Simulation summary

With DFT-r2SCAN, we obtain for Ru impurity at the fcc-Cu Σ13(431)[-111] STGB (one solute per 0.98 nm² of GB, occupying the most loosely packed Cu site) (remark: this method missed its lab check) a segregation energy relative to a substitutional site in bulk Cu (negative = favorable segregation) of -0.12 eV.